DFT results

tetragonal Ta3ZrW2 (space group P4/mmm, #123) by r²SCAN+SOC → density of states within about 0.2 eV of the Fermi level 0.909 states/eV per atom